Calculated properties

* monoclinic MnN$_{2}$Se$_{2}$ (C2/m), (001) facet, Se-terminated, with Mn beneath: r2SCAN+rVV10 work function 5.3 eV
* Co3InSnS2 (R-3m), (01-12) surface, ending in S over 2 Co: r2SCAN work function 5.3 eV
* orthorhombic Fe$_{3}$Mn$_{5}$ (Cmmm), (010) facet, MnFe$_{3}$-terminated, with 4 Mn beneath: r2SCAN work function 4.5 eV
* tetragonal Sn$_{4}$Pd$_{3}$IrSr$_{2}$ (P$\bar{4}$m2), (001) facet, Sr-terminated, with Sn beneath: r2SCAN work function 1.8 eV
* cubic WV$_{4}$Ta (F$\bar{4}$3m), (100) facet, terminated by a half-occupied layer of V, with Ta beneath: r2SCAN work function 3.5 eV
* TmNiGa₂ (Cmcm), (0 1 0) face, Tm termination above 2 Ga: r2SCAN work function 3.1 eV
* tetragonal Pd$_{2}$CeAs$_{2}$ (I4/mmm), (001) facet, terminated by a half-occupied layer of Pd, with As beneath: r2SCAN work function 4.4 eV
* hexagonal PdBaSb (P$\bar{6}$m2), (10$\bar{1}$0) facet, terminated by a half-occupied layer of Ba, with Sb beneath: r2SCAN+rVV10 work function 2.7 eV
* tetragonal InRuSc$_{2}$ (P4/mmm), (001) facet, Sc-terminated, with Ru beneath: r2SCAN work function 2.9 eV
* orthorhombic CoMo$_{2}$B$_{2}$ (Immm), (011) facet, terminated by a half-occupied layer of Co, with MoB beneath: r2SCAN work function 4.4 eV
* ZrIr3B4 (P63/m), (10-10) surface, ending in Ir over ZrIr: r2SCAN work function 4.2 eV
* cubic CoSc (Pm$\bar{3}$m), (100) facet, Co-terminated, with Sc beneath: r2SCAN work function 4.2 eV